Calculations on the (110) facet of AgMg2Ca3 [No. 123] (t_film = 10.5 Å) with DFT-HSE06 (remark: doubtful: it includes the strain energy of another functional's geometry) yield a γ_surf of 0.6 J/m².